Simulation summary

Calculations on a (1-11) slab of Cs8Cu16V7MoSe32 [P1, #1] with r²SCAN+rVV10 yield a surface energy σ of 0.23 J m⁻².
With DFT-r2SCAN, we obtain for schafarzikite-type ZnSb2O4 a net magnetization of 0.00 Bohr magnetons per atom.
Calculations on MnCrF5 [C2/c, #15] with r²SCAN+U (remark: the magnetic order is undecided) yield a maximum magnetic moment on an individual atom of 4.18 μ_B, a saturation magnetic polarisation Js of 1.03 T and an energy by which FM order is favored over the best competing order of 0.0 meV per magnetic atom.
Calculations on a (13-41) slab of MgAg6Zn6 [R-3, #148] with RPBE (remark: on (13−41), next to Zn, at a higher saddle than the lowest, with the bond at 1.52 Å) yield a transition-state energy ETS for dissociative adsorption of O2 with the RPBE functional of -0.735 eV.
Calculations on CsBSe3 [P2_1/c, #14] with r²SCAN+rVV10 yield a mass density of 4.48 g/cm^3, an energy above the convex hull of competing phases of -11 meV per atom and a cohesive energy of 3.74 eV atom⁻¹.
With DFT-r2SCAN, we obtain for Sr32V7WN32 [P1, #1] a formation energy from the elements of -1.10 eV atom⁻¹.
Calculations on β-Mg2V2O7 with DFT-r2SCAN yield a bulk modulus B of 88 GPa.
Calculations on In2SeS2 [I41md] with DFT-r2SCAN yield a mass density of 3.96 g/cm^3, an energy above the convex hull of competing phases of 42 meV per atom and a cohesive energy of 3.34 eV atom⁻¹.